Formula & System & Functional & Remark & Binding energy (positive if bound) relative to interstitial H 6.8 Å into the Si (Fermi level at the VBM of Si0.5Ge0.5) [eV] & Binding energy (positive if bound) relative to interstitial H 6.8 Å into the Si (Fermi level at mid-gap of Si0.5Ge0.5) [eV] & Binding energy (positive if bound) relative to interstitial H 6.8 Å into the Si (Fermi level at the CBM of Si0.5Ge0.5) [eV] \\
\hline
P on Si's site with added H near the interface of pseudomorphic Si0.5Ge0.5 on Si(001) & 3.4 Å on the silicon side of interface no. 1 & r2SCAN & one site in one model; the passivant doesn't stay bonded at the defect; its depth differs with its charge; not checked against measurements & 0.43 & 0.57 & 0.57 \\